Computed values

When the reaction Ru(C2H5)Cp(CO)2* → Ru(C2H5)Cp(CO)* + CO* on Ru(10-15) precovered with 8.9 O per nm² (surface cell area 1.69 nm²) is calculated with optB88-vdW//rev-vdW-DF2 (remark: the same calculation in rev-vdW-DF2 missed its lab check on clean surfaces' barriers; the layer rearranges into a higher form than its reference, and a lower one may exist; the layer has a lower arrangement that the search missed; the barrier may be too high, as the path starts above the reactants' lowest state; the search may have missed a lower arrangement of the layer), the forward activation barrier from the adsorbed reactant is 0.63 eV.

When the reaction Rh(C2H4)2(acac)* → Rh(C2H4)2* + acac* on Rh(111) precovered with 5.1 C2H5 per nm² (1.57 nm² cell, acac: acetylacetonate) is calculated with RPBE//rev-vdW-DF2 (remark: DFT didn't follow the whole path; the reactant is unbound in this method, so this means little), the forward activation barrier from the adsorbed reactant is 4.04 eV.

When the surface step Ir(acac)3* → Ir(CH₃C(O)CC(CH₃)O)(acac)2* + H* on a slab of Ir(111) carrying 3.1 preadsorbed C₂H₅ per nm² (1.61 nm² cell, acac: acetylacetonate) is calculated with optB88-vdW//rev-vdW-DF2 (remark: the same calculation in rev-vdW-DF2 missed its lab check on clean surfaces' barriers; the barrier may be too high, as the path starts above the reactants' lowest state), the forward activation barrier from the adsorbed reactant is 0.90 eV and the ΔETS relative to the clean surface (gas-phase reference for both) is 1.00 eV.

When the decomposition of surface-bound MoOCl₄ to surface-bound MoCl₄ and O on Mo(110) with 10.7 coadsorbed CO per nm² (surface cell area 1.12 nm²) is calculated with r²SCAN+rVV10//rev-vdW-DF2 (remark: the same calculation in rev-vdW-DF2 missed its lab check on clean surfaces' barriers; a pose with a barely broken bond is lower; an adsorbed state may be short-lived; it may split as it lands; the layer rearranges into a higher form than its reference, and a lower one may exist; only an estimate, as no saddle converged; the top lies below the separated reactants or products), the forward activation barrier from the adsorbed reactant is -0.46 eV.

We ran rev-vdW-DF2 on Al(CH₃)₂Cl* → Al(CH₃)₂* + Cl* on Al-terminated RuAl(100) with 5.6 Cl nm⁻² preadsorbed (surface cell area 1.07 nm²) (remark: this method missed its lab check on clean surfaces' barriers; the search may have missed a lower arrangement of the layer; only an estimate, as no saddle converged) and found that its forward activation barrier from the adsorbed reactant is 1.08 eV and its ΔETS relative to the clean surface (gas-phase reference for both) is 0.58 eV.

When SiI₃N(C(CH₃)(NCH₃))(CH₃)* → SiI₂N(C(CH₃)(NCH₃))(CH₃)* + I* over NiSi(010), Ni/Si termination, axes b < a < c is calculated with r²SCAN+rVV10//rev-vdW-DF2 (remark: the same calculation in rev-vdW-DF2 missed its lab check; a lower, chelated state may have been missed), the forward activation barrier from the adsorbed reactant is 0.28 eV.

We ran rev-vdW-DF2 on the reaction Ni(CH2CHCH2)2* → Ni(CH2CHCH2)* + CH2CHCH2* on Al-terminated NiAl(100) (remark: this method missed its lab check; the top lies below the separated reactants or products) and found that its forward activation barrier from the adsorbed reactant is -0.02 eV and its apparent activation barrier, referenced to the gas-phase reactant is -3.72 eV.